Calculated properties

- Pt [Fm-3m], freestanding (110) thin film (t = 1.11 nm), 8-atomic-layer film with current flowing along [1-10] at 300 K: PBEsol + non-self-consistent spin-orbit coupling (remark: not checked against measurements) Sharvin conductance per unit width with EF shifted by -0.2 eV 18.7 G₀/nm, Sharvin conductance per unit width with EF shifted by -0.1 eV 19.3 G₀/nm, Sharvin conductance per unit width with EF shifted by +0.1 eV 18.3 G₀/nm, Sharvin conductance per unit width with EF shifted by +0.2 eV 17.5 G₀/nm